Calculations on YGeTe [P-3m1] (spin-unpolarized) with r2SCAN+rVV10 yield a formation energy of -0.97 eV per atom.
With r2SCAN meta-GGA, we obtain for Mg2MoO5(100) [C2/m] a surface energy of 0.52 J/m².
With r2SCAN meta-GGA, we obtain for CoAlSi(101) [Pnma] (spin-unpolarized) a work function of 4.22 eV.
Calculations on interstitial H in RhPtGe4 [P4/mmm] with r2SCAN meta-GGA yield a binding energy of one added H atom of -0.95 eV, a volume that one added H atom takes up of 3.8 Å³ and a change of the cell's net moment with one H atom added of 0.00 μB.
With HSE06 hybrid DFT, we obtain for Cu2CdO4 [Fddd] a theoretical band gap of 2.19 eV.
Calculations on NiMn3Mo2N6 [R3m] with r2SCAN meta-GGA yield a net magnetic moment of 0.00 μB per atom.
Calculations on CsLa3P2Se2 [R-3m] with the study of doping limits (r2SCAN, against HSE06's band edges) yield a p-type doping limit above the valence-band top of 0.81 eV and a n-type doping limit below the conduction-band bottom of -0.78 eV.
Calculations on the (100) surface of Hf8O15 [P1] with r2SCAN meta-GGA yield a surface energy of 1.35 J/m².
With r2SCAN meta-GGA, we obtain for Zr4W3Mo3Re2(11-20) [R-3m] a surface energy of 3.03 J/m².
Calculations on Na12(CN2)5 [C2/m] with HSE06 hybrid DFT yield a theoretical least direct gap of 1.31 eV.
With r2SCAN meta-GGA, we obtain for Re5RuN2 [Pmm2] a bulk modulus of 407 GPa.
Calculations on MgV2O6 [P-31m] with NEVPT2 yield an energy of Ni²⁺'s ³T2 band of 0.95 eV, an energy of Ni²⁺'s ³T1(F) band of 1.61 eV and an energy of Ni²⁺'s ³T1(P) band of 3.25 eV.
Calculations on CsPd2As2(100) [Pnma] with r2SCAN meta-GGA yield a surface energy of 0.26 J/m².
Calculations on Ba5Zn3O [P4/mmm] with r2SCAN+rVV10 yield a density of 5.30 g/cm³, an energy above competing phases of 63 meV/atom, a cohesive energy of 2.81 eV/atom and a states at Fermi level of 0.59 per eV per atom.
With r2SCAN meta-GGA, we obtain for Sc2Hf3Si3(10-12) [P6_3/mcm] a surface energy of 1.69 J/m².
With r2SCAN+rVV10, we obtain for MgCd2BeS4 [Pc] a formation energy of -1.09 eV per atom.